DFT results

[DFT (r2SCAN)] Pd2Pt2Sn (C2/m, #12): mean atoms-in-molecules (AIM) basin volume for Pd = 15.1 Å³, mean atoms-in-molecules (AIM) basin volume for Pt = 17.6 Å³, mean atoms-in-molecules (AIM) basin volume for Sn = 14.4 Å³
[hybrid DFT (HSE06)] RbNaBiF6 (P-31c, #163): size of the largest magnetic moment inside any bismuth atomic sphere = 0.15 μB, size of the largest magnetic moment inside any fluorine atomic sphere = 0.12 μB
[r2SCAN+U] Ba3TiMo2O9 (C2, #5): ΔE_hull = 0.0 meV atom⁻¹, density = 6.60 g/cm³
[DFT (r2SCAN)] Sc3Co5B2 (P4/mbm, #127): main component V_zz of the EFG tensor at B = 0.22 ×10²¹ V/m², B quadrupolar asymmetry parameter η_Q = 0.44, magnitude of the B quadrupole coupling constant = 0.215 MHz, frequency of the uppermost B NQR line = 0.111 MHz
[DFT (r2SCAN)] Fe4Co (I4/mmm): enthalpy of formation = -0.1 eV atom⁻¹
[DFT (r2SCAN)] BaMnGe2S6 (C2/c, #15): elastic stiffness C44 = 23.8 GPa, elastic stiffness C55 = 26.1 GPa, elastic stiffness C66 = 23.4 GPa, elastic stiffness C15 = 2.4 GPa, elastic stiffness C25 = 1.8 GPa, elastic stiffness C35 = 0.3 GPa
[DFT (r2SCAN)] CeThS4 (P4/mmm): d_NN(Ce–S) = 2.86 Å, d_NN(Th–S) = 2.88 Å
[DFT (r2SCAN)] Sr3Pd2Ga3 (Cmcm, #63): real part of the dielectric function at 633 nm = -6.3, imaginary part of the dielectric function at 633 nm = 12
[r2SCAN+U shifted to the HSE06 gap] CoP4O12 (P21, #4): refractive index in the long-wavelength limit = 1.96, ε_inf = 3.84, index of refraction at 589 nm = 1.55, double refraction at long wavelengths = 0.602, birefringence value (Δn) at λ = 589 nm = 0.845, direct absorption edge (α = 1 μm⁻¹) = 1.40 eV
[r2SCAN+rVV10] C2H3K2O5P (P21/c, #14): K_0 = 27 GPa
[r2SCAN+rVV10] Rb3NpPu2S6 (C2/m, #12): electron m* (∥ b) = 7.6 mₑ, electron m* (∥ a) = 7.7 mₑ
[DFT (r2SCAN)] TaCu4Zn5 (P4/mmm, #123): wavelength at the reflectance minimum = 410 nm, reflectivity at the dip wavelength = 44 %
[DFT (r2SCAN)] Ir3Ga (I4/mmm, #139): calculated SOC-corrected band gap = 0.00 eV
[DFT (r2SCAN)] Ba3Si2 (P43212, #96): m_e* (∥ ab) = 2.1 mₑ, electron effective mass m_e* along the c direction = 1.9 mₑ
[hybrid DFT (HSE06)] Gd(TeO3)Br (Pnma, #62): calculated min. direct gap = 4.97 eV, calculated SOC-corrected band gap = 4.87 eV
[DFT (r2SCAN)] LaGaF (R-3m): m_h (∥ ab) = 2.0 mₑ, effective mass of holes in the c direction = 4.8 mₑ